Within PBEsol, tetragonal Pd2Sc2Ca(100) (space group P4/mbm) (7.8 Å thick) is found to have a surface energy of 1.21 J/m2. Within LDA, tetragonal Sc2Sb(101) (space group P4/nmm) (11.0 Å thick) (remark: doubtful: it includes the strain energy of another functional's geometry) is found to have a surface energy of 1.63 J/m2. The (11-20) surface of HfTiV2N4 (space group R3m) (6.0 Å film) was studied in HSE06 (remark: doubtful: it includes the strain energy of another functional's geometry), where its surface energy equals 2.21 J/m2. tetragonal Al2Co3Ti5(110) (space group P4/mmm) (8.1 Å thick) was studied in PBEsol, where its surface energy equals 1.92 J/m2.